DFT (PBEsol) gives an atomic Br adsorbate on the (0001)-oriented surface of Ru (P63/mmc) (unreconstructed, with the B step (close-packed, with a triangular microfacet), on the vicinal (01-19) surface with terraces 10.5 Å wide on average, between A and B steps in turn, one Br per 8.1 Å of step, with Br at the step, bonded to 1 Ru of the step's edge and 1 Ru of the terrace) a height relative to the unrelaxed step edge of 0.35 Å, a Δx from the unrelaxed step edge (+x towards the lower terrace) of 2.42 Å and a minimum Br-Ru distance of 2.53 Å.

DFT (PBEsol) predicts that the solute element Ru at the (110)-oriented free surface of W (Im-3m) (stepped (5 4 -1) surface without reconstruction, 11.6 Å terraces, steps parallel to [1-11], one first-layer W at the bottom of the step replaced by Ru every 8.2 Å along the step) has a height relative to the unrelaxed step edge of -2.23 Å, a Δx from the unrelaxed step edge (+x towards the lower terrace) of 1.32 Å and a minimum Ru-W distance of 2.63 Å.